PBE0-D3(BJ) on r2SCAN+rVV10 geometries predicts that one NH3 molecule in a-SiO2 (normal density, bond-switching model) (at one cell's bottleneck, in a ring of 7 Si and 7 O atoms, centred 2.23 Å from the nearest atom of the undisturbed glass, closest contact H to O 1.87 Å) (remark: not checked against measurements; the glass is a bond-switching model; a lower path may be missing) has an E_TS − E_gas for permeation (TS: highest point of the easiest path through the glass, gas: free-gas reference state) of 0.42 eV and an overall diffusion barrier along the optimal minimum-energy path (MEP) through the glass, referenced to the lowest-energy site of 1.02 eV.